Formula & Symmetry & Method & Remark & Result \\
\hline
Hg2XeF6 (151) surface & No. 64 & r2SCAN & perhaps lowered by a distortion & specific surface energy 0.22 J/m² \\
Li2Mg3BiSbTe & No. 156 & r2SCAN+rVV10 & - & heat of formation -0.69 eV/atom \\
ScMnInBi3 & No. 156 & r2SCAN+rVV10 & - & D_calc 8.59 g/cc; E_compound − E_competing phases 35 meV/atom; cohesive energy per atom 3.28 eV/atom; total density of states (TDOS) at EF 0.37 per eV per atom \\
Mg2CrBi & No. 164 & r2SCAN+rVV10 & - & D_calc 5.60 g/cc; E_compound − E_competing phases 81 meV/atom; cohesive energy per atom 2.59 eV/atom; total density of states (TDOS) at EF 0.11 per eV per atom \\
Y3AlSb4 & No. 156 & r2SCAN+rVV10 & - & heat of formation -1.09 eV/atom \\
double perovskite LiLa2MoO6 & - & HSE06 & - & heat of formation -2.85 eV/atom \\
Y3MgSn2 & No. 59 & r2SCAN & the magnetic order is undecided & total magnetic moment per atom 0.11 μ_B/atom \\
AlWO5 & No. 25 & r2SCAN+rVV10 & the magnetic order is undecided & total magnetic moment per atom 0.07 μ_B/atom \\
Cd6GaCr16GeAsS31 & No. 8 & r2SCAN & - & theoretical electronic band gap 0.49 eV \\
B2TeS2 & P-1 & r2SCAN+rVV10 & - & heat of formation -0.37 eV/atom \\
SrZn2MoN4 & No. 122 & r2SCAN & - & theoretical electronic band gap 1.49 eV \\
Y3TiO6 & No. 206 & r2SCAN+U & - & V/N 13.9 Å³/atom \\
Sr2HfZn & No. 129 & r2SCAN & - & V/N 36.0 Å³/atom \\
Mn2WO7 & Immm & r2SCAN+U+rVV10 & - & maximum local magnetic moment 2.41 Bohr magnetons; magnetisation μ0M 0.00 T; energy of the lowest non-ferromagnetic order relative to the ferromagnetic state -1 meV per magnetic atom \\
BiCu(CO3)2 & No. 4 & r2SCAN+rVV10 & - & heat of formation -1.27 eV/atom \\
SrCu2PdO4 & No. 40 & r2SCAN+U & - & heat of formation -1.36 eV/atom \\